Q: What does DFT-LDA give for Ca4IrN4Rh2Ru (space group Fmmm, orthorhombic) (remark: doubtful: it includes the strain energy of another functional's geometry)?
A: The energy of mixing from Ca2IrRhN2 and Ca2RuRhN2 in the Pmmm structure is -5.840 meV/atom.